r²SCAN+rVV10 run on amorphous 36.6Al₂O₃·26La₂O₃·37.4HfO₂ (remark: a learned potential made the glass) finished: Cahill–Pohl κ_min at room temperature = 0.92 W m-1 K-1, Cahill–Pohl κ_min(T → ∞) = 1.0 W m-1 K-1, longitudinal speed of sound = 5.16 km s⁻¹, shear wave velocity = 2.69 km s⁻¹
r²SCAN+rVV10 run on amorphous Zn72Ge28 oxide (remark: a learned potential made the glass) finished: Cahill–Pohl κ_min at room temperature = 0.91 W m-1 K-1, Cahill–Pohl κ_min(T → ∞) = 1.0 W m-1 K-1, longitudinal speed of sound = 4.92 km s⁻¹, shear wave velocity = 2.42 km s⁻¹
r²SCAN+rVV10 run on amorphous Ta48Al27Hf25 oxide (remark: a learned potential made the glass) finished: Cahill–Pohl κ_min at room temperature = 0.87 W m-1 K-1, Cahill–Pohl κ_min(T → ∞) = 0.95 W m-1 K-1, longitudinal speed of sound = 4.48 km s⁻¹, shear wave velocity = 2.45 km s⁻¹
r²SCAN+rVV10 run on a-Sn₅Ge₁₉Se₇₆ (remark: a learned potential made the glass; its conductivities tend to be high) finished: Cahill–Pohl κ_min at room temperature = 0.24 W m-1 K-1, Cahill–Pohl κ_min(T → ∞) = 0.24 W m-1 K-1, longitudinal speed of sound = 2.05 km s⁻¹, shear wave velocity = 1.10 km s⁻¹
r²SCAN+rVV10 run on amorphous 59SiO₂·20.5Al₂O₃·20.5CaO (remark: a learned potential made the glass) finished: Cahill–Pohl κ_min at room temperature = 1.1 W m-1 K-1, Cahill–Pohl κ_min(T → ∞) = 1.3 W m-1 K-1, longitudinal speed of sound = 6.09 km s⁻¹, shear wave velocity = 3.57 km s⁻¹
r²SCAN+rVV10 run on amorphous 70.1ZrO₂·29.9La₂O₃ (remark: a learned potential made the glass) finished: Cahill–Pohl κ_min at room temperature = 0.85 W m-1 K-1, Cahill–Pohl κ_min(T → ∞) = 0.95 W m-1 K-1, longitudinal speed of sound = 5.07 km s⁻¹, shear wave velocity = 2.54 km s⁻¹
r²SCAN+rVV10 run on amorphous 68Al₂O₃·32Y₂O₃ (remark: a learned potential made the glass) finished: Cahill–Pohl κ_min at room temperature = 1.2 W m-1 K-1, Cahill–Pohl κ_min(T → ∞) = 1.4 W m-1 K-1, longitudinal speed of sound = 6.54 km s⁻¹, shear wave velocity = 3.56 km s⁻¹
r²SCAN+rVV10 run on amorphous 43.9Ta₂O₅·56.1SrO (remark: a learned potential made the glass) finished: Cahill–Pohl κ_min at room temperature = 0.69 W m-1 K-1, Cahill–Pohl κ_min(T → ∞) = 0.74 W m-1 K-1, longitudinal speed of sound = 3.97 km s⁻¹, shear wave velocity = 2.02 km s⁻¹
r²SCAN+rVV10 run on amorphous 55SiO₂·39.2MgO·5.8Al₂O₃ (remark: a learned potential made the glass) finished: Cahill–Pohl κ_min at room temperature = 1.2 W m-1 K-1, Cahill–Pohl κ_min(T → ∞) = 1.4 W m-1 K-1, longitudinal speed of sound = 6.49 km s⁻¹, shear wave velocity = 3.71 km s⁻¹
r²SCAN+rVV10 run on a-In₆As₁₀Te₇₆Se₈ (remark: a learned potential made the glass; its conductivities tend to be high) finished: Cahill–Pohl κ_min at room temperature = 0.24 W m-1 K-1, Cahill–Pohl κ_min(T → ∞) = 0.24 W m-1 K-1, longitudinal speed of sound = 2.22 km s⁻¹, shear wave velocity = 1.19 km s⁻¹
r²SCAN+rVV10 run on a-As₅₀Sb₂₀Te₃₀ (remark: a learned potential made the glass; its conductivities tend to be high) finished: Cahill–Pohl κ_min at room temperature = 0.30 W m-1 K-1, Cahill–Pohl κ_min(T → ∞) = 0.30 W m-1 K-1, longitudinal speed of sound = 2.52 km s⁻¹, shear wave velocity = 1.38 km s⁻¹
r²SCAN+rVV10 run on amorphous 44.9Ta₂O₅·39.1ZrO₂·8.7SiO₂·7.2BaO (remark: a learned potential made the glass) finished: Cahill–Pohl κ_min at room temperature = 0.78 W m-1 K-1, Cahill–Pohl κ_min(T → ∞) = 0.85 W m-1 K-1, longitudinal speed of sound = 4.23 km s⁻¹, shear wave velocity = 2.28 km s⁻¹
r²SCAN+rVV10 run on a-(In₂O₃)₀.₃₄₂(SnO₂)₀.₆₅₈ (remark: a learned potential made the glass) finished: Cahill–Pohl κ_min at room temperature = 0.93 W m-1 K-1, Cahill–Pohl κ_min(T → ∞) = 1.0 W m-1 K-1, longitudinal speed of sound = 5.19 km s⁻¹, shear wave velocity = 2.58 km s⁻¹
r²SCAN+rVV10 run on a-Ge₂₅Sb₂₅Se₅₀ (remark: a learned potential made the glass; its conductivities tend to be high) finished: Cahill–Pohl κ_min at room temperature = 0.31 W m-1 K-1, Cahill–Pohl κ_min(T → ∞) = 0.32 W m-1 K-1, longitudinal speed of sound = 2.56 km s⁻¹, shear wave velocity = 1.41 km s⁻¹
r²SCAN+rVV10 run on amorphous 55SiO₂·45MgO (remark: a learned potential made the glass) finished: Cahill–Pohl κ_min at room temperature = 1.2 W m-1 K-1, Cahill–Pohl κ_min(T → ∞) = 1.4 W m-1 K-1, longitudinal speed of sound = 6.44 km s⁻¹, shear wave velocity = 3.56 km s⁻¹
r²SCAN+rVV10 run on amorphous C61Si28H6N5 at 2.060 g/cm³ (remark: a learned potential made the glass) finished: Cahill–Pohl κ_min at room temperature = 1.4 W m-1 K-1, Cahill–Pohl κ_min(T → ∞) = 2.0 W m-1 K-1, longitudinal speed of sound = 8.96 km s⁻¹, shear wave velocity = 5.30 km s⁻¹
r²SCAN+rVV10 run on amorphous 73.7HfO₂·21.1ZrO₂·5.3Al₂O₃ (remark: a learned potential made the glass) finished: Cahill–Pohl κ_min at room temperature = 0.98 W m-1 K-1, Cahill–Pohl κ_min(T → ∞) = 1.1 W m-1 K-1, longitudinal speed of sound = 5.14 km s⁻¹, shear wave velocity = 2.68 km s⁻¹
r²SCAN+rVV10 run on a-Ge₄₉Sb₁₉Te₃₂ (remark: a learned potential made the glass; its conductivities tend to be high) finished: Cahill–Pohl κ_min at room temperature = 0.35 W m-1 K-1, Cahill–Pohl κ_min(T → ∞) = 0.36 W m-1 K-1, longitudinal speed of sound = 2.93 km s⁻¹, shear wave velocity = 1.64 km s⁻¹
r²SCAN+rVV10 run on amorphous 77.2SiO₂·16.9CaO·5.8Al₂O₃ (remark: a learned potential made the glass) finished: Cahill–Pohl κ_min at room temperature = 1.0 W m-1 K-1, Cahill–Pohl κ_min(T → ∞) = 1.2 W m-1 K-1, longitudinal speed of sound = 5.82 km s⁻¹, shear wave velocity = 3.36 km s⁻¹
r²SCAN+rVV10 run on amorphous 69HfO₂·31SrO (remark: a learned potential made the glass) finished: Cahill–Pohl κ_min at room temperature = 0.78 W m-1 K-1, Cahill–Pohl κ_min(T → ∞) = 0.84 W m-1 K-1, longitudinal speed of sound = 4.31 km s⁻¹, shear wave velocity = 2.29 km s⁻¹
r²SCAN+rVV10 run on a-C₇₈H₂₂ (at.%, 1.854 g/cm3) (remark: a learned potential made the glass) finished: Cahill–Pohl κ_min at room temperature = 1.7 W m-1 K-1, Cahill–Pohl κ_min(T → ∞) = 2.7 W m-1 K-1, longitudinal speed of sound = 9.45 km s⁻¹, shear wave velocity = 5.51 km s⁻¹
r²SCAN+rVV10 run on amorphous 66.7Ta₂O₅·33.3TiO₂ (remark: a learned potential made the glass) finished: Cahill–Pohl κ_min at room temperature = 0.80 W m-1 K-1, Cahill–Pohl κ_min(T → ∞) = 0.87 W m-1 K-1, longitudinal speed of sound = 4.21 km s⁻¹, shear wave velocity = 2.37 km s⁻¹
r²SCAN+rVV10 run on amorphous Ge41Sb7Se28S24 (remark: a learned potential made the glass; its conductivities tend to be high) finished: Cahill–Pohl κ_min at room temperature = 0.37 W m-1 K-1, Cahill–Pohl κ_min(T → ∞) = 0.38 W m-1 K-1, longitudinal speed of sound = 2.87 km s⁻¹, shear wave velocity = 1.58 km s⁻¹
r²SCAN+rVV10 run on a-Si₃₃C₆₁H₆ (at.%, 2.788 g/cm3) (remark: a learned potential made the glass) finished: Cahill–Pohl κ_min at room temperature = 1.7 W m-1 K-1, Cahill–Pohl κ_min(T → ∞) = 2.9 W m-1 K-1, longitudinal speed of sound = 10.9 km s⁻¹, shear wave velocity = 6.70 km s⁻¹
r²SCAN+rVV10 run on amorphous As40S50Se10 (remark: a learned potential made the glass; its conductivities tend to be high) finished: Cahill–Pohl κ_min at room temperature = 0.31 W m-1 K-1, Cahill–Pohl κ_min(T → ∞) = 0.32 W m-1 K-1, longitudinal speed of sound = 2.49 km s⁻¹, shear wave velocity = 1.33 km s⁻¹
r²SCAN+rVV10 run on a-Si₇₀H₃₀ (at.%, 1.919 g/cm3) (remark: a learned potential made the glass) finished: Cahill–Pohl κ_min at room temperature = 0.98 W m-1 K-1, Cahill–Pohl κ_min(T → ∞) = 1.1 W m-1 K-1, longitudinal speed of sound = 6.24 km s⁻¹, shear wave velocity = 3.66 km s⁻¹
r²SCAN+rVV10 run on amorphous 77.3TiO₂·22.7La₂O₃ (remark: a learned potential made the glass) finished: Cahill–Pohl κ_min at room temperature = 0.96 W m-1 K-1, Cahill–Pohl κ_min(T → ∞) = 1.1 W m-1 K-1, longitudinal speed of sound = 5.40 km s⁻¹, shear wave velocity = 2.75 km s⁻¹
r²SCAN+rVV10 run on amorphous Sb24Te44Se32 (remark: a learned potential made the glass; its conductivities tend to be high) finished: Cahill–Pohl κ_min at room temperature = 0.24 W m-1 K-1, Cahill–Pohl κ_min(T → ∞) = 0.24 W m-1 K-1, longitudinal speed of sound = 2.19 km s⁻¹, shear wave velocity = 1.18 km s⁻¹
r²SCAN+rVV10 run on amorphous 68.2ZnO·13.6In₂O₃·18.2WO₃ (remark: a learned potential made the glass) finished: Cahill–Pohl κ_min at room temperature = 0.84 W m-1 K-1, Cahill–Pohl κ_min(T → ∞) = 0.93 W m-1 K-1, longitudinal speed of sound = 4.54 km s⁻¹, shear wave velocity = 2.25 km s⁻¹
r²SCAN+rVV10 run on amorphous Si58La16Ti15B11 oxide (remark: a learned potential made the glass) finished: Cahill–Pohl κ_min at room temperature = 0.92 W m-1 K-1, Cahill–Pohl κ_min(T → ∞) = 1.0 W m-1 K-1, longitudinal speed of sound = 4.99 km s⁻¹, shear wave velocity = 2.84 km s⁻¹
r²SCAN+rVV10 run on amorphous 54ZrO₂·35SiO₂·11HfO₂ (remark: a learned potential made the glass) finished: Cahill–Pohl κ_min at room temperature = 1.0 W m-1 K-1, Cahill–Pohl κ_min(T → ∞) = 1.2 W m-1 K-1, longitudinal speed of sound = 5.55 km s⁻¹, shear wave velocity = 2.94 km s⁻¹
r²SCAN+rVV10 run on a-Ge₁₄Sb₅Te₈₁ (remark: a learned potential made the glass; its conductivities tend to be high) finished: Cahill–Pohl κ_min at room temperature = 0.23 W m-1 K-1, Cahill–Pohl κ_min(T → ∞) = 0.23 W m-1 K-1, longitudinal speed of sound = 2.17 km s⁻¹, shear wave velocity = 1.19 km s⁻¹